Simulation summary

PBEsol gives Mn4Fe3S7 in Pmmn a formation energy from the elements of -0.54 eV atom⁻¹.
r2SCAN predicts that Nb2TaC3 in P63/mcm, No. 193 has a formation energy from the elements of -0.67 eV atom⁻¹.